According to r2SCAN on HSE06 geometries, Hf at the Ge position in hexagonal GeO<sub>2</sub> (charge +1, spin 1/2, about C1 symmetry, nucleus: Ge with 4 O at 1.71 to 1.85 Å, 1.85 Å from the atom with the most spin) has a germanium-73 quadrupole coupling constant (QCC) of -53.4 MHz and an integrated spin magnetization in the atom's Voronoi volume of -0.011 electrons. At the PBEsol on HSE06 geometries level, F on O's site next to Ge on La's site in hexagonal La2O3 in P-3m1 (charge +1, spin 1/2, on the O site with 6 La at a mean 2.73 Å, about Cs symmetry, nucleus: Ge with 4 O at 1.88 to 1.93 Å, part of the defect and with the most spin) (remark: this charge is never the stable one) shows a germanium-73 quadrupole coupling constant (QCC) of 17.2 MHz and an integrated spin magnetization in the atom's Voronoi volume of 0.384 electrons. According to DD-PBE0 on HSE06 geometries, a complex of Ge at the Zr position and La at the Zr position in monoclinic ZrO<sub>2</sub> (charge 0, spin 1/2, about C1 symmetry, nucleus: Ge with 6 O at 1.87 to 2.03 Å, part of the defect, 2.92 Å from the atom with the most spin) (remark: a lower, rearranged state exists) has a germanium-73 quadrupole coupling constant (QCC) of 5.68 MHz and an integrated spin magnetization in the atom's Voronoi volume of -0.004 electrons. According to r2SCAN on HSE06 geometries, a complex of Ge at the Si position and S at the O position in alpha-quartz SiO<sub>2</sub> in #154 (charge -1, spin 1/2, about C1 symmetry, nucleus: Ge with 3 O at 1.81 to 1.84 Å and 1 S at 2.39 Å, part of the defect and with the most spin) (remark: a lower, rearranged state exists; the sign means little, as η is near 1) has a germanium-73 quadrupole coupling constant (QCC) of 37.9 MHz.